| Compound | Space group | Method | DOS within ~0.2 eV of E_F [states/eV per atom] |
|---|---|---|---|
| tetragonal Ir4Cu | I4/m | MVS | 0.828 |